First-principles data

Within PBEsol, diffusion of the interstitial B along the Σ3 (112)[1-10] symmetric tilt grain boundary in CsCl-type RuAl (remark: not checked against measurements) is found to have a segregation energy relative to the same defect in bulk RuAl (negative = favourable) of -1.36 eV.

Within RPBE, diffusion of the Al self-interstitial along the coincidence interface of RuAl(110) with Si-terminated 3C-SiC(111) (13:20 supercell match, relative rotation 16.1°, with the strain (0.8% and -1.3%) applied to SiC) (remark: the same calculation in r2SCAN missed its lab check; an idealized interface; the defect's lowest form includes an antisite, and might come apart) is found to have a segregation energy relative to the same defect in bulk RuAl (negative = favourable) of -3.22 eV.

Within r²SCAN, diffusion of the interstitial H along the coincidence interface of RuAl(110) with Ta-terminated WC-type TaN(0001) (6:10 supercell match, relative rotation 24.7°, with the strain (1.6% and -0.5%) applied to TaN) (remark: this method missed its lab check; an idealized interface) is found to have a segregation energy relative to the same defect in bulk RuAl (negative = favourable) of -0.42 eV.